DFT results

Crystal, Symmetry, Case, Functional, Remark, Result
O vacancy in the vicinity of the a-InGaZnO4/a-SiO2 interface, -, "1.6 Å from interface 1 in a-SiO2, coordinated by 2 Si and 1 Zn", HSE06, one site in one model; a metastable level; a nearby site is lower; a lower state of another sort isn't counted; this method missed its lab check, transition level above valence band of amorphous InGaZnO4 (+1/0) 1.32 eV; transition level below conduction band of amorphous InGaZnO4 (+1/0) 1.30 eV; transition level above valence band of amorphous SiO2 (+1/0) 1.81 eV; transition level below conduction band of amorphous SiO2 (+1/0) 5.67 eV
amorphous In-Zn oxide (In:Zn = 1:2), -, "Zn atom (neighbours O at 1.89, 1.96 and 1.99 Å; H at 1.76 Å; nearest metal Zn at 2.86 Å; 1.76 Å from the defect) at an O vacancy holding one H (charge +1; as H on metal; the missing O was bonded to 1 In and 2 Zn; nearest metals Zn at 1.9 Å, In at 2.0 Å, Zn at 2.0 Å, In at 3.2 Å and Zn at 3.3 Å)", LAK ΔSCF on r2SCAN geometries, "not checked against measurements; a learned potential made the glass; without the cell's charged background, about 0.2 eV higher per unit of positive charge", core-level Zn 2p binding-energy shift (relative to its element's mean in the defect-free film) 0.26 eV
cubic BAs, F-43m, copper interstitial (Cu_{i}), HSE06, a lower state may be missing; this method missed its lab check, highest stable charge 1 e; lowest stable charge 0.00 e
"hydroxylated monoclinic ZrO2(001), with 7.5 bridging OH per nm²", -, "reaction O-H* + HfCp(NMe2)3 → O-Hf(C5H5)(NMe2)2* + HNMe2 (first ligand exchange), cell area 1.07 nm²", r2SCAN+rVV10, crowded by its periodic images, zero-point correction to the activation barrier (from the adsorbed state) -0.04 eV; zero-point correction to the transition-state energy (relative to the separated reactants) -0.03 eV
single Cr atom on freestanding 1T-ZrS2 monolayer with one S vacancy in the top S layer, -, "deposited from above, final relaxed position", r2SCAN+rVV10, -, Bader charge of Cr 0.92 e; Hirshfeld moment of Cr 3.64 μB; net spin moment 2 μB; shortest Cr-S distance 2.30 Å; shortest Cr-Zr distance 2.97 Å
a-InGaZnO (In:Ga:Zn = 3:2:1), -, "12 Zn atoms, no defects, quench #2", LAK on r2SCAN geometries, such values missed their lab check; a learned potential made the glass, mean size of the quadrupole coupling C_Q of ⁶⁷Zn (over all) 22.1 MHz; mean size of the quadrupole coupling C_Q of ⁶⁷Zn (over the 8 bonded to 4 O) 22.7 MHz; mean size of the quadrupole coupling C_Q of ⁶⁷Zn (over the 4 bonded to 5 O) 20.9 MHz
the reaction SiClN(C(CH3)(NCH3))(CH3)* → Me-amd* + SiCl* on Ru/Si-terminated CsCl-type RuSi(110), -, "Me-amd: N,N'-dimethylacetamidinate", harmonic transition-state theory on r2SCAN+rVV10//rev-vdW-DF2, the same calculation in rev-vdW-DF2 missed its lab check on barriers, "log10 of the forward rate constant in s⁻¹ (200 °C) 7.7; log10 of the forward rate constant in s⁻¹ (300 °C) 8.5; log10 of the forward rate constant in s⁻¹ (400 °C) 9.1; log10 of the backward rate constant in s⁻¹ (300 °C, per site at unit coverages) 9.9"
reaction Ru(C2H5)Cp(CO)2* → Ru(C2H4)Cp(CO)2* + H* on Ru(10-11), -, -, r2SCAN+rVV10//rev-vdW-DF2, this method puts whole depositions too far uphill; a ligand is bound by another atom than usual, reaction energy (each species adsorbed separately) -2.06 eV
the aqueous equilibrium [TeOF4(OH)]⁻ ⇌ [TeO2F4]²⁻ + H⁺, -, -, r2SCAN-D4/SMD//B3LYP-D4 with no outer waters and a literature proton hydration energy, the same calculation in ωB97M-V/SMD missed its lab check; the method's mean absolute error on like measurements is 4.0 log units, pKa at 25 °C 7.8
AlCl2F adsorbed on Al-terminated Al3Ti(110), -, -, rev-vdW-DF2, -, shortest bond from adsorbate Al to surface Ti 2.74 Å; shortest bond from adsorbate Al to surface Al 2.80 Å; shortest bond from adsorbate Cl to surface Al 2.41 Å; shortest bond from adsorbate F to surface Al 1.88 Å; longest Al-Cl bond length within the adsorbate 2.33 Å; Al-F bond length within the adsorbate 1.86 Å
quartz (SiO2), P3221, "complex of carbon incorporated on the silicon sublattice and gallium incorporated on the silicon sublattice (C_{Si}–Ga_{Si}), in the q = -1 charge state", r2SCAN, such values missed their lab check, initial-state O 1s binding-energy shift from the perfect crystal (one atom 2.9 Å from the defect's centre) -1.81 eV; initial-state Si 2p binding-energy shift from the perfect crystal (one atom 3.2 Å from the defect's centre) -0.50 eV; initial-state O 1s binding-energy shift from the perfect crystal (one atom 3.3 Å from the defect's centre) -0.95 eV; initial-state Si 2p binding-energy shift from the perfect crystal (one atom 3.5 Å from the defect's centre) -0.47 eV; initial-state Si 2p binding-energy shift from the perfect crystal (one atom 3.6 Å from the defect's centre) -1.31 eV; initial-state Si 2p binding-energy shift from the perfect crystal (one atom 3.8 Å from the defect's centre) -0.53 eV
Hf-for-W substitution in a freestanding 2H-phase WS2 monolayer, -, -, HSE06, -, most stable charge with Fermi level in mid gap -1 e; highest stable charge 0.00 e; lowest stable charge -2 e
AlI2* on Al/Rh-terminated RhAl(110), -, -, optB88-vdW//rev-vdW-DF2, "the same calculation in rev-vdW-DF2 missed its lab check; a pose with a barely broken bond is lower; some starts fell apart, so it may be short-lived", "formation energy (against Al(s), HI(g) and H2(g)) -4.20 eV"
outward H diffusion step at the NiSi(111) surface terminated by Ni and Si, -, "axes b < a < c, 1.3 H atoms/nm², from its most stable site 2.15 to 4.3 Å deep to that up to 2.15 Å deep, no tunneling", RPBE + harmonic transition-state theory on rescaled rev-vdW-DF2 geometries and vibrations, not checked against measurements, log10 of the rate constant in s⁻¹ (200 °C) 10.5; log10 of the rate constant in s⁻¹ (300 °C) 10.9; log10 of the rate constant in s⁻¹ (400 °C) 11.3
O segregant at the Ti-terminated Al(111)/TiN(111) coincidence interface, -, "most stable interstitial site, one solute atom per 0.90 nm², matched at 13:12 surface cells, rotated by 16.1°, TiN strained by -1.7% and -1.7%", r2SCAN, "not checked against measurements; an idealized interface, with no sites tried inside the TiN", segregation energy from an interstitial site in bulk Al (negative if bound) -0.26 eV
breaking of the Si-N bond by NH2O⁻(aq) in SiN_x modeled as the cluster Si(NH2)3-NH2, -, "3 additional explicit water molecules, 1 M etchant, associative mechanism", ωB97M-V/C-PCM//B3LYP-D4, this method missed its lab check; ωB97M-V's Si-N barriers are far below those from measured etch rates, "Gibbs energy barrier at 25 °C (largest rise from the reactants or any minimum reached first) 54.2 kJ/mol; log10 of the Eyring rate per bond in s⁻¹ (25 °C, 1 mol/L of etchant) 3.3"